{"compound": "ZrCoGe2", "space_group": "P4/nmm, No. 129", "method": "SCAN", "average volume per atom [Å^3/atom]": 15.8}
{"compound": "TlPrCdSe3", "space_group": "Cmcm", "method": "PBEsol", "average volume per atom [Å^3/atom]": 28.1}
{"compound": "Ni5AgCu4Sb2", "space_group": "Cm, No. 8", "method": "PBEsol", "average volume per atom [Å^3/atom]": 12.8}
{"compound": "RhRu7", "space_group": "Fm-3m, No. 225", "method": "MACE-MPA-0 (machine-learned potential)", "average volume per atom [Å^3/atom]": 14.0}
{"compound": "ordered In0.5Ga0.5S0.5Te0.5", "space_group": "Ima2, No. 46", "system": "6 GPa", "method": "PBE0", "average volume per atom [Å^3/atom]": 23.4}
{"compound": "MgIn2Te4", "space_group": "I422", "system": "at 4 GPa", "method": "SevenNet-l3i5 (machine-learned potential)", "average volume per atom [Å^3/atom]": 29.6}
{"compound": "In7N3Sb2As2", "space_group": "P1, No. 1", "system": "0.5 GPa", "method": "r2SCAN", "average volume per atom [Å^3/atom]": 23.2}
{"compound": "HgMnTe2", "space_group": "P3m1, No. 156", "method": "r2SCAN", "remark": "not the ground state", "average volume per atom [Å^3/atom]": 33.8}